Compound; Symmetry; System; Theory; Near-Fermi-level density of states (DOS, window half-width ≈ 0.4 eV) [states/eV per atom]; Spin polarization P close to the Fermi level [%]; Largest on-site spin moment [μB]
Co5Fe3; R-3m, rhombohedral; Ga incorporated on the Co sublattice (GaCo) (next to 8 Co), 1 out of 20; BEEF-vdW; 0.902; -66.27; 2.792